First-principles data

HSE06 ΔSCF on r²SCAN+rVV10 geometries predicts that an F atom (in BF2; bonded to B; one of 2 alike) of reacted BF3 (split into BF2 (on Ge) and F (on Si)) on uncovered (100) face of Si0.5Ge0.5, reconstructed into asymmetric dimers with primitive (2×2) periodicity (adsorbed at an areal density of 0.82/nm²) (remark: not checked against measurements; one random arrangement of the alloy; other products may be lower) has a core-level F 1s binding-energy shift (relative to F bonded to B in gaseous BF3) of -2.74 eV.